According to DFT (r2SCAN), TiIrZnAl (F-43m) has an average net Bader charge per Ti atom of 1.42 e, an average net Bader charge per Ir atom of -3.05 e, an average net Bader charge per Zn atom of -0.22 e and an average net Bader charge per Al atom of 1.84 e.
According to DFT (r2SCAN), Ba4SrCa4 (I4/mmm) has a Ba 5p orbital occupancy per atom of 6.0 and a centroid of the occupied Ba 5p PDOS (EF = 0) of -14.65 eV.
At the DFT (r2SCAN) level, rhombohedral Ni6Nb2Ta5 (R-3m, no. 166) shows an average net Bader charge per Ta atom of 0.65 e, an average net Bader charge per Nb atom of 0.67 e and an average net Bader charge per Ni atom of -0.76 e.
At the DFT (r2SCAN) level, Gd4RuCd (F-43m) shows a number of interstitial electrons per formula unit of 0.04.
At the DFT (r2SCAN) level, MgZrNiCu (F-43m) shows a Drude plasma frequency of 4.89 eV, an RMS Fermi velocity of 4.27 ×10⁵ m/s and a resistivity–mean free path product (ρλ) of 9.33 ×10⁻¹⁶ Ω m².
According to DFT (r2SCAN), Pd8GaTe2 (Immm) has a Te 5s orbital occupancy per atom of 1.7, a centroid of the occupied Te 5s PDOS (EF = 0) of -12.88 eV, a Te 5p orbital occupancy per atom of 4.0 and a centroid of the occupied Te 5p PDOS (EF = 0) of -5.17 eV.
According to DFT (r2SCAN), tetragonal InCdAu4Y2 (P4/mmm, no. 123) has a reflectance at 450 nm of 47 %, a reflectance at 550 nm of 73 %, a reflectance at 633 nm of 77 % and a reflectance at 650 nm of 78 %.
At the r²SCAN+rVV10 level, trigonal Ce2Cs2Se3S (P3m1, no. 156) shows a Vzz at the S nucleus of -0.07 ×10²¹ V/m², a (Vxx − Vyy)/Vzz at the S site of 0.11, a size of the S NMR quadrupolar coupling CQ of 0.118 MHz and a highest NQR transition frequency for S of 0.059 MHz.
According to DFT (r2SCAN), YNiSn2 (Pnma) has a DOS at EF of 0.33 per eV per atom.
According to r²SCAN+rVV10, triclinic C9H16Cl2NO8Pr (P-1, no. 2) has an elastic stiffness C11 of 34.5 GPa, an elastic stiffness C12 of 16.0 GPa, an elastic stiffness C13 of 15.5 GPa, an elastic stiffness C22 of 30.6 GPa, an elastic stiffness C23 of 15.4 GPa and an elastic stiffness C33 of 45.3 GPa.
According to DFT (r2SCAN), monoclinic Au2Pd5La5 (C2/m, no. 12) has a DOS at the Fermi level (SOC included) of 0.63 per eV per atom.
According to DFT (r2SCAN), orthorhombic Pd2BaGe (Cmcm, no. 63) has a Drude plasma frequency of 3.81 eV, an RMS Fermi velocity of 5.74 ×10⁵ m/s, a resistivity–mean free path product (ρλ) of 21.6 ×10⁻¹⁶ Ω m², a minimum plasma frequency of 1.32 eV, a max. plasma freq. of 4.70 eV and a ρλ along the most favorable axis of 14.6 ×10⁻¹⁶ Ω m².
At the r²SCAN shifted to the HSE06 gap level, monoclinic SrAuSe2O6 (C2/c, no. 15) shows a static index of refraction (electronic only) of 1.94, a clamped-ion dielectric permittivity ε(∞) of 3.77, a refractive index at 589 nm of 2.13, a long-wavelength Δn of 0.330, a birefringence Δn at 589 nm of 0.736 and a lowest photon energy with direct absorption coefficient α_dir ≥ 1 μm⁻¹ of 2.37 eV.
At the DFT (r2SCAN) level, rhombohedral Sn4Li5Na (R3m, no. 160) shows an elastic stiffness C11 of 40.4 GPa, an elastic stiffness C12 of 28.3 GPa, an elastic stiffness C13 of 11.1 GPa, an elastic stiffness C33 of 73.2 GPa, an elastic stiffness C44 of 14.1 GPa and an elastic stiffness C14 of -7.1 GPa.
At the DFT (r2SCAN) level, orthorhombic GaNi14Co (Amm2, no. 38) shows a V/N of 11 Å³/atom.
At the DFT (r2SCAN) level, cubic Al4Co4La3 (I-43m, no. 217) shows a Vzz at the La nucleus of -19.6 ×10²¹ V/m², a (Vxx − Vyy)/Vzz at the La site of 0.06, a size of the La NMR quadrupolar coupling CQ of 97.6 MHz, a highest NQR transition frequency for La of 20.9 MHz, a Vzz at the Co nucleus of -1.72 ×10²¹ V/m² and a (Vxx − Vyy)/Vzz at the Co site of 0.06.